{"formula": "gamma-Ti3O5", "xc": "MS-PBEl", "remark": "doubtful: the average over energy may be far from the value at the Fermi level itself, and can even change the other way", "D(E) averaged from about 0.4 eV below to about 0.4 eV above EF [states/eV per atom]": 0.629}
{"formula": "TaNb2Mo3", "sg": "I4/mmm, tetragonal", "case": "I4/mmm-ordered, unlike-pair fraction 67%", "xc": "PBEsol", "D(E) averaged from about 0.4 eV below to about 0.4 eV above EF [states/eV per atom]": 0.689, "Voigt–Reuss–Hill shear modulus [GPa]": 86.04, "Young's modulus E in the Hill approximation [GPa]": 230.3, "maximum zone-centre vibrational frequency of the computational cell [1/cm]": 254.2, "relative energy vs. P4/mmm ordering [meV atom⁻¹]": 0.664, "Poisson's ratio from the Hill-averaged bulk and shear moduli": 0.338}
{"formula": "Fe2CoNi9", "sg": "P4/mmm, tetragonal", "xc": "PBEsol", "D(E) averaged from about 0.4 eV below to about 0.4 eV above EF [states/eV per atom]": 1.093, "spin polarization near the Fermi level [%]": -66.37, "maximum spin magnetic moment on a single atom [Bohr magnetons]": 2.782}
{"formula": "AlIn", "sg": "Amm2, orthorhombic", "xc": "WC", "D(E) averaged from about 0.4 eV below to about 0.4 eV above EF [states/eV per atom]": 0.462}
{"formula": "Cd3HfRh8", "sg": "P3m1, trigonal", "case": "keeping the Mg3HfRh8 lattice", "xc": "r²SCAN", "D(E) averaged from about 0.4 eV below to about 0.4 eV above EF [states/eV per atom]": 0.691}
{"formula": "Sc6TaO12", "sg": "R-3, rhombohedral", "xc": "PBEsol", "D(E) averaged from about 0.4 eV below to about 0.4 eV above EF [states/eV per atom]": 0.580}
{"formula": "Pd6CoSi7", "sg": "P4/mmm, tetragonal", "case": "keeping the Ni6CoSi7 lattice", "xc": "HSE06", "D(E) averaged from about 0.4 eV below to about 0.4 eV above EF [states/eV per atom]": 0.213}
{"formula": "Ti3ZrC3", "sg": "Cmcm, orthorhombic", "xc": "BLYP", "D(E) averaged from about 0.4 eV below to about 0.4 eV above EF [states/eV per atom]": 0.469}